At the HISS level, La2CdAl7 [P4mm] shows a theoretical band gap of 0.0 eV.
At the LDA (VWN) level, Lu2N [R-3m, No. 166] shows a theoretical band gap of 0.0 eV.